Computed values

When C3H16Cd2N2O14S3 in P-1, No. 2 is calculated with r2SCAN+rVV10, the electron effective mass is 0.79 m₀.
When C24H18N4 in P-1, No. 2 is calculated with r2SCAN+rVV10, the electron effective mass is 3.00 m₀.
When BaZnOSe in P63mc is calculated with r²SCAN, the electron effective mass is 0.24 m₀.
When H12Li4N6Zn in C2221, No. 20 is calculated with r²SCAN, the electron effective mass is 0.52 m₀.
When C12H12Br4N2O4 in C2/c, No. 15 is calculated with r2SCAN+rVV10, the electron effective mass is 9.50 m₀.
When Cs3La2PuTe6 in C2/m, No. 12 is calculated with r2SCAN+rVV10, the electron effective mass is 21.00 m₀.
We ran r²SCAN on Na2ZnSiO4 in Pna21 and found that its electron effective mass is 0.44 m₀.
We ran r²SCAN on CaCuF6 in P-1 and found that its electron effective mass is 15.00 m₀.
When BaY2Si3O10 in P21/m is calculated with r²SCAN, the electron effective mass is 0.49 m₀.
When Ba2ScCl7 in P21/c is calculated with r2SCAN+rVV10, the electron effective mass is 5.50 m₀.
We ran r2SCAN+U on FeKNaO3 in C2/c, No. 15 and found that its electron effective mass is 2.90 m₀.
We ran r2SCAN+U on Ca2YMoO6 in C2/m and found that its electron effective mass is 1.30 m₀.
When Li8NpO6 in R-3, No. 148 is calculated with r²SCAN, the electron effective mass is 38.00 m₀.
We ran HSE06 on NiS4V2 in C2/m, No. 12 and found that its electron effective mass is 2.20 m₀.
When Br6KMnPb in P-31c, No. 163 is calculated with r2SCAN+U+rVV10, the electron effective mass is 1.50 m₀.
We ran r2SCAN+rVV10 on P2Se6Ti in Fdd2, No. 43 and found that its electron effective mass is 3.00 m₀.
When Fe4Si3Ti in P4/mmm, No. 123 is calculated with r²SCAN, the electron effective mass is 2.80 m₀.
We ran r2SCAN+U+rVV10 on ClHMnO in Pnma, No. 62 and found that its electron effective mass is 0.39 m₀.
When YInF6 in Fm-3m is calculated with r²SCAN, the electron effective mass is 0.68 m₀.
When Cm2Br5 in P21/m is calculated with r2SCAN+rVV10, the electron effective mass is 25.00 m₀.
When Br6CrNa2Tl in R3, No. 146 is calculated with r2SCAN+U+rVV10, the electron effective mass is 1.70 m₀.
We ran r²SCAN on Ag2CdCs3F9 in P-3m1, No. 164 and found that its electron effective mass is 1.10 m₀.
We ran r2SCAN+U+rVV10 on F5Mo in C2/c, No. 15 and found that its electron effective mass is 6.40 m₀.
We ran r2SCAN+rVV10 on KCaTmBr6 in P-31c and found that its electron effective mass is 3.00 m₀.
We ran r²SCAN on FNSr2 in R-3m, No. 166 and found that its electron effective mass is 0.39 m₀.
When Br4HgRa in I41/amd, No. 141 is calculated with r2SCAN+rVV10, the electron effective mass is 0.34 m₀.
We ran r2SCAN+rVV10 on AgPuSeTe in C2/m, No. 12 and found that its electron effective mass is 15.00 m₀.
We ran r²SCAN on AuIrS2 in C2/c and found that its electron effective mass is 0.37 m₀.
When Cu2S2SeSi in Imm2, No. 44 is calculated with r²SCAN, the electron effective mass is 0.37 m₀.
When Sr2AgN in R3m is calculated with r2SCAN+rVV10, the electron effective mass is 0.22 m₀.
When CCaK3O7P in P21/m, No. 11 is calculated with r²SCAN, the electron effective mass is 0.63 m₀.
When AuO5Se2 in C2/c, No. 15 is calculated with r2SCAN+rVV10, the electron effective mass is 3.00 m₀.